Simulation summary

We ran r²SCAN+rVV10 on Y2GeSe in R-3m and found that its resistivity times mean free path along worst axis is 76.9 ×10⁻¹⁶ Ω m².